V substituting for Si at the Si-core Lomer edge dislocation in SiC (space group F-43m) (Burgers vector 1/2⟨110⟩, line along ⟨110⟩, glide plane (001), core structure: 5/7 ring, one defect per 12.3 Å of line) was studied in r2SCAN (remark: this method missed its lab check in Si; the crystal between the cell's cores is strongly sheared), where its binding energy to the dislocation (positive if they attract, Fermi level at mid-gap, charge 0 at the core and +1 in the bulk) equals 0.85 eV, its binding energy to the dislocation (positive if they attract, charge +1) equals 0.67 eV and its binding energy to the dislocation (positive if they attract, charge 0) equals 1.06 eV.
Within r2SCAN, interstitial Hf at the perfect 60° dislocation in Si (space group Fd-3m) (Burgers vector 1/2⟨110⟩, line along ⟨110⟩, glide plane (111), core structure: glide set, with a 5/7 ring and its core atoms paired along the line, one defect per 15.4 Å of line) (remark: this method missed its lab check) is found to have a binding energy to the dislocation (positive if they attract, Fermi level 0.21 eV above the valence band) of 1.39 eV and a binding energy to the dislocation (positive if they attract, Fermi level 0.34 eV above the valence band) of 1.41 eV.